First-principles data

Within r2SCAN, of the electrons alone, at long wavelengths, Be2VO3F3 (C2) is found to have a refractive index n of 1.628 and a birefringence Δn of 0.138.
Within r2SCAN, of the electrons alone, at long wavelengths, Cs2WO4 (No. 160) is found to have a refractive index n of 1.488 and a birefringence Δn of 0.009.
AgBi(IO3)4 (No. 9) was studied in r2SCAN, of the electrons alone, at long wavelengths, where its refractive index n equals 2.136 and its birefringence Δn equals 0.079.
Within PBEsol, of the electrons alone, at long wavelengths, Li3GaF6 (No. 12) is found to have a refractive index n of 1.455 and a birefringence Δn of 0.032.
Within r2SCAN, of the electrons alone, at long wavelengths, Li4Ca3Si2N6 (No. 12) is found to have a refractive index n of 2.147 and a birefringence Δn of 0.077.
Within r2SCAN, of the electrons alone, at long wavelengths, BaTaNbO6 (Pmc21) is found to have a refractive index n of 2.165 and a birefringence Δn of 0.222.
Within r2SCAN, of the electrons alone, 3R-CuInO2 is found to have a refractive index n of 2.234 and a birefringence Δn of 0.203.
LiBF4 (No. 63) was studied in r2SCAN, of the electrons alone, at long wavelengths, where its refractive index n equals 1.348 and its birefringence Δn equals 0.005.